Computed values

At the r2SCAN level, the Ba8Pt8Te8SO47(001) surface (P1) (remark: may be polar) shows a surface formation energy of 1.16 J m⁻².

According to HSE06+D3, K2SrSnSe4 (I-42m) has a theoretical minimum vertical gap between the valence and conduction bands of 2.97 eV, a theoretical band gap including spin-orbit coupling of 2.83 eV, a D_calc of 4.47 g/cm^3 and an energy relative to the most stable decomposition products of 17 meV per atom.